Calculated properties

InScAl2O6 in R3 by GGA-PBEsol => enthalpy of mixing ΔH_mix from the R3 end members InSc₃O₆ and InAl₃O₆ 3.047 meV/atom